Computed values

PBEsol gives rhombohedral Ca-Hg-Pb compound Ca4HgPb2 (R-3m) a modulus of rigidity (Hill average) of 23.49 GPa, an E_Hill of 57.45 GPa, a C11 of 67.28 GPa, a C12 of 19.32 GPa, a C13 of 17.85 GPa and a C33 of 66.30 GPa.